Crystal, Space group, Method, Result
La₄Sc, I4/mmm, r2SCAN, bulk resistivity times mean free path along the axis where the product is largest 32.3 ×10⁻¹⁶ Ω m²; current spin polarisation P 15 %
SrPt₂InSi, P4/nmm, r2SCAN, bulk resistivity times mean free path along the axis where the product is largest 17.3 ×10⁻¹⁶ Ω m²
Y₁₀Ge₃Si₃, P6̄2m, r2SCAN, bulk resistivity times mean free path along the axis where the product is largest 47.9 ×10⁻¹⁶ Ω m²
germanium triphosphide (GeP₃), R3̄m, r2SCAN, bulk resistivity times mean free path along the axis where the product is largest 26.9 ×10⁻¹⁶ Ω m²